Task: estimate the HSE06//r2SCAN+rVV10 result for the reaction HF(g) → HF(surface, split or whole) on In₂O₃(111) (bixbyite phase, fluorinated, 3.4 μ-F/nm²) + 0.6 adsorbed HF/nm² (in-plane supercell area: 1.78 nm2) (remark: not checked against measurements).
Answer: mean reaction energy (from zero up to this coverage) -0.99 eV

Q: What does HSE06 give for a C interstitial (Cᵢ) in β-silicon nitride (net spin moment: 1 μB for charge -1, 0 μB for charge -2, metastable defect configuration for charge -2)?
A: The mass-weighted displacement ΔQ between the charge states (-1/-2) is 4.33 amu^½ Å and the largest displacement of an atom between the charge states (-1/-2) is 0.65 Å.